* (101) face of alpha-cristobalite SiO2 carrying 4.9 hydroxyls per square nanometre as single silanols, C atom (in C6H8Ir; bonded to H, 2 C and Ir; one of 4 alike) of the adsorbed product of the step O-H* + Ir(MeCp)(chd) → O-Ir(chd)* + MeCpH (chd = 1,3-cyclohexadiene), areal coverage of 0.61 per square nanometer: r²SCAN ΔSCF on r²SCAN+rVV10 geometries (remark: not checked against measurements; the product may have lower forms) core-level C 1s binding-energy shift (relative to C bonded to H, 2 C and Ir in gaseous Ir(MeCp)(chd), a mean over 2 such atoms) 0.73 eV, initial-state part of the C 1s shift (relative to C bonded to H, 2 C and Ir in gaseous Ir(MeCp)(chd), a mean over 2 such atoms) 1.07 eV, final-state (screening) part of the C 1s shift (relative to C bonded to H, 2 C and Ir in gaseous Ir(MeCp)(chd), a mean over 2 such atoms) -0.34 eV
* amorphous Al2O3 bearing 7.2 OH groups per square nanometer, C atom (in a molecule with no bond to the surface; bonded to 3 C and Pt) of intact adsorbed Pt(MeCp)Me3, areal coverage of 0.90 per square nanometer: PBEsol ΔSCF on r²SCAN+rVV10 geometries (remark: not checked against measurements; one small patch, and a learned potential made the glass; the surface is metastable, as it has a lower form) core-level C 1s binding-energy shift (relative to C bonded to 3 C and Pt in gaseous Pt(MeCp)Me3) -0.81 eV